Simulation summary

Q: What does PBEsol on HSE06 geometries give for a N_O-S_O pair in wurtzite ZnO (charge +2, spin 1/2, about C1 symmetry, nucleus: Zn with 3 O at 1.95 to 1.97 Å and 1 N at 2.05 Å, 2.05 Å from the atom with the most spin)?
A: The quadrupole coupling eQVzz/h of ⁶⁷Zn is 14.2 MHz and the net spin on the atom (in its Voronoi cell) is 0.009 electrons.